Simulation summary

At the ωB97M-V/SMD//B3LYP-D4 level, the second intermediate in the aqueous cleavage of the Si-N bond of Si(NH2)3-NHSiH3 (a cluster model of silicon nitride) by HF with H3PO4 (3 further explicit waters, etchant at 1 mol/L, its parts already together, associative path; at this point: adduct) shows a WBI of the Si–N bond to the leaving group of 0.88, an IAO-derived charge of the silicon center of 1.82 e, an IAO charge on the leaving N of -1.16 e and a new-bond Si–F Wiberg index of 0.50.
According to optB88-vdW//r2SCAN+rVV10, the reaction O-H* + Hf(NO3)4 → O-Hf(NO3)3* + HNO3 on TiN(111) with a full monolayer of O at the next-layer N lattice sites and 1/3 ML H bonded to O (0.93 nm² of surface per supercell) (remark: r2SCAN+rVV10 missed its lab check on barriers; a lower path may exist) has an apparent activation energy relative to the separated reactants of -0.68 eV.
At the harmonic transition-state theory on rev-vdW-DF2 level, Zn(C2H5)_ads + RhF6_ads → Zn(C2H5)F_ads + RhF5_ads over Rh(111) (remark: this method missed its lab check on barriers; the saddle is only one stage's, and another may be higher; DFT didn't follow the whole path) shows a log10 of the forward rate coefficient in s⁻¹ per surface site at 200 °C, for unit coverages of the reactants of 13.0, a log10 of the forward rate coefficient in s⁻¹ per surface site at 300 °C, for unit coverages of the reactants of 13.1 and a log10 of the forward rate coefficient in s⁻¹ per surface site at 400 °C, for unit coverages of the reactants of 13.1.
According to optB88-vdW//rev-vdW-DF2, the reaction cyclo[CH2CHCHCHCHCH]* → C6H6* + H* on Mo(321) (remark: not checked against measurements) has a ΔE_rxn (species adsorbed separately) of -0.69 eV.
At the DFT-HSE06 level, a F–H defect pair (F(i)–H(i)) in monoclinic hafnia (spin state with total moment 1 μB for defect charge +1 and 0 μB for defect charge 0) (remark: from an extrapolated curve; such values missed their lab check) shows a relaxation energy in charge state +1, from the equilibrium geometry of charge state 0 of 1.38 eV and an electron–phonon coupling strength (Huang–Rhys factor) in charge state +1, from the geometry of charge state 0 of 42.
According to ωB97M-V//ωB97X-D3(BJ), gas-phase cleavage of TiCl4(AsH3)⁺ into TiCl4 and AsH3 with charge retention on AsH3 (remark: not checked against measurements) has an energy of dissociation at 0 K of 0.45 eV.
According to PBEsol + defect scattering theory, a Pt substitutional on Nb (Pt(Nb)) in hexagonal niobium disilicide (space group #180) (remark: not checked against measurements) has a direction-averaged residual resistivity per atomic percent in the dilute limit of 80.2 μΩ cm per at.%.
At the transition-state theory on optB88-vdW//r2SCAN+rVV10 level, the reaction MoCl5 → MoCl4* + Cl* at a full inhibitor layer of butylphosphonic acid (bound by BuPO3H2 → PC4H10O3* + ½ H2; 5.7 per nm²) on clean Ru(0001) (in-plane cell area 1.57 nm², pressure of the gas 10 Pa) (remark: not checked against measurements; each molecule is taken to wait as the bound ion; from a constrained structure, not a true saddle; the adsorbed precursor is ionized, so this holds only at about one per cell; the final products' energy is unknown; the inhibitors move aside, over an unknown barrier; the reference layer relaxed to a lower form; with estimated vibrations) shows a log10 of the net rate per site in s⁻¹ at 250 °C, ignoring competing reactions of -47.1, a log10 of the net rate per site in s⁻¹ at 400 °C, ignoring competing reactions of -34.5 and a log10 of the net rate per site in s⁻¹ at 550 °C, ignoring competing reactions of -28.3.
At the ωB97M-V//ωB97X-D3(BJ) level, the gas-phase dissociation Zr(SMe)4⁻ → Zr(SMe)3⁻ + SMe (remark: not checked against measurements) shows an energy of dissociation at 0 K of 4.00 eV.
According to r2SCAN + T-matrix and Boltzmann transport, a Pt substitutional on Al (Pt(Al)) in α-aluminum oxide (space group #167) (direction-averaged, q = +1, n_def = 1e20 cm⁻³, carrier-phonon scattering not included) (remark: this method missed its lab check on dopants that give free carriers; the defect's scattering is probably a little low) has a drop in κ_lat at room temperature of 35 % and an excess thermal resistivity at room temperature of 14 m K/kW.
At the rev-vdW-DF2 level, the fragmentation of adsorbed W(CH3)3 into W(CH3)2 and CH3 adspecies on Si-terminated t-WSi2(112) (remark: this method missed its lab check; the saddle has no imaginary mode on a rigid slab; further bonds break past the saddle) shows an E_a from the adsorbed reactant of 0.21 eV.
At the PBEsol ΔSCF on r2SCAN+rVV10 geometries level, amorphous SiO2 with 4.1 OH per nm² (remark: its lab check passed, but had no case like this; one small patch, and a learned potential made the glass; the surface is metastable, as it has a lower form) shows a Si 2p3/2 core-level binding energy of an interior atom about 5 Å below the surface (relative to vacuum, calibrated against one experimental peak) of 108.59 eV and an O 1s core-level binding energy of an interior atom about 5 Å below the surface (relative to vacuum, calibrated against one experimental peak) of 538.16 eV.
According to DFT-r2SCAN, N at the coincidence interface of Rh(111) with β-Si3N4(0001) (one solute atom per 1.56 nm², matched at 25:3 surface cells, rotated by 30°, Si3N4 strained by 2% and 2%) (remark: not checked against measurements; an idealized interface, with no sites tried inside the Si3N4; the host has moments that may be an artifact; may not be fully relaxed) has an energy to move a solute from an interstitial site in bulk Rh to the Rh fracture surface (negative if bound) of -2.24 eV.
At the rev-vdW-DF2 level, an ordered monolayer of the alcohol C18H38O (R-OH → RO* + ½ H2, R = octadecyl) on clean Cu(111) (Γ = 4.55 molecules nm⁻², 1/cell) (remark: this kind of calculation missed its lab check; such tilts were far too large) shows a chain tilt angle from the surface normal of 38 degrees.
At the HSE06 on r2SCAN geometries level, Sb substituting for Ge at the 90° Shockley partial in cubic germanium (space group #227) (Burgers vector 1/6⟨112⟩, line along ⟨110⟩, glide plane (111), core structure: glide set, with the double-period reconstruction, one defect per 16.1 Å of line) (remark: not checked against measurements; an electronic state is unsure) shows a lowest-formation-energy charge state in the dislocation core, E_F at midgap of 1 e and a most stable charge state in the bulk with the Fermi level at mid-gap of 1 e.
According to rev-vdW-DF2, atomic F adsorbed on Si-terminated C54-TiSi2(111) (remark: this method missed its lab check on binding energies) has a Gibbs adsorption energy within the harmonic approximation at 200 °C and 10 Pa of -4.02 eV, a Gibbs adsorption energy within the harmonic approximation at 300 °C and 10 Pa of -3.82 eV and a Gibbs adsorption energy within the harmonic approximation at 400 °C and 10 Pa of -3.62 eV.
According to r2SCAN+rVV10, Hf(NMe2)4 adsorbed on a free monolayer of WS2 (coverage 0.72 per nm², intact) has a shortest nonbonded H···S distance between adsorbate H and surface S of 2.85 Å and a largest change in Hf–N bond distance upon adsorption of 0.012 Å.
At the PBEsol (partly with r2SCAN force constants) + T-matrix and Boltzmann transport level, a H substitutional on N (H(N)) in wurtzite aluminum nitride (q = -1, spin 1/2, relaxed to a structure like H_i + adjacent vacancy, phonon-electron scattering omitted, mean over directions) (remark: the same calculation in r2SCAN missed its lab check on dopants that give free carriers; the defect's scattering is probably a little low; leaves out scattering by the defect's spin or reorientation; the change in the bonds probably reaches beyond the atoms calculated; from a small supercell, whose images affect the defect strongly) shows a phonon thermal conductivity at room temperature and a defect density of 1 × 10¹⁷ cm⁻³ of 311 W/m-K, a k_L (300 K, defect conc. 1e18 cm⁻³) of 299 W/m-K, a lattice thermal conductivity at room temperature for a defect concentration of 1 × 10¹⁹ cm⁻³ of 232 W/m-K and a lattice contribution to the thermal conductivity at room temperature with 1 × 10²⁰ defects per cm³ of 103 W/m-K.
According to DFT-r2SCAN, wurtzite Al0.67Sc0.33N with charge-compensating vacancies on 2.08% of cation sites and 2.08% of N sites (stress-free, single Al31Sc16N47 special quasirandom structure, collective polarization reversal through the hexagonal-BN-like intermediate) has a spontaneous polarisation along c, taken as half the switched charge of 98.3 μC/cm².
According to ωB97M-V/SMD//B3LYP-D4 with 12 explicit outer waters and a learned potential's vibrations, the aqueous conversion of [MoOF(OH)3]⁻ (trigonal bipyramidal, doublet) to [MoOF(OH)3(H2O)]⁻ (octahedral, doublet) (balanced by liquid water) (remark: not checked against measurements; unsure by about 10 kJ/mol) has a standard Gibbs energy difference (products − reactants) at 25 °C of 13.0 kJ mol⁻¹.
At the rev-vdW-DF2 level, cyclo[C(CH3)CH2CH2CH2CH] adsorbed on Sc/Si-terminated ScSi(010) (axes c < a < b) (remark: the program warned about an electronic state) shows a minimum adsorbate–surface C–Sc distance of 2.66 Å and a longest C–C bond in the adsorbed species of 1.54 Å.
At the HISS level, fluorine substituting for oxygen in amorphous indium gallium zinc oxide (In:Ga:Zn = 2:1:2) (at an O site with original bond lengths of 1.78 and 1.91 Å (Ga–O) and 2.15 Å (In–O)) (remark: a learned potential made the glass; not checked against measurements; one site in one model) shows a transition level (+/−) below E_c of -0.94 eV.
According to PBEsol on r2SCAN geometries, Re substituting for Al at the unstable stacking fault for 1/6[11-2] slip on (111) in cubic aluminum (space group #225) (remark: not checked against measurements; the reference site may not be converged) has a ΔE_seg (site adjacent to the fault plane, nearest position, negative = segregation favored) of 0.228 eV and a segregation energy at the lowest-energy site near the fault (negative = bound) of -0.044 eV.
At the LAK ΔSCF on r2SCAN geometries level, an In atom (with a share of the trapped electrons; neighbours O at 2.10, 2.20, 2.27 and 2.43 Å; nearest metal Zn at 2.65 Å; 2.84 Å from the defect) at interstitial H (charge -1; as a hydroxyl; nearest metals Zn at 2.3 Å, In at 2.5 Å, In at 2.6 Å, In at 2.8 Å and In at 2.8 Å) in a-InZnO (In:Zn = 1:1) (remark: not checked against measurements; a learned potential made the glass; metals trap two of the electrons, and in HSE06 such forms are almost never as stable as charge +1; includes a lasting rearrangement of the glass; without the cell's charged background, about 0.2 eV higher per unit of positive charge) shows an E_B(In 3d) − ⟨E_B(In 3d, defect-free film)⟩ of -0.25 eV.